Simulation summary

When an O atom (bonded to 2 In, 1 Ga and 1 Zn; 2.41 Å from the defect) at an O vacancy (charge +2; the missing O was bonded to 2 In and 2 Zn; nearest metals In at 2.0 Å, Zn at 2.2 Å, Zn at 2.3 Å, Ga at 3.4 Å and Ga at 3.8 Å) in amorphous InGaZnO4 of low density (5.24 g/cm³) is calculated with r2SCAN (remark: not checked against measurements; a learned potential made the glass; includes a lasting rearrangement of the glass; without the cell's charged background, about 0.2 eV higher per unit of positive charge; with the core hole its sign may differ), the O 1s BE shift (initial state only) vs. mean O BE of the defect-free film is 0.33 eV and the initial-state contribution to the O 1s binding energy shift, referenced to the same atom with no defect present is 0.46 eV.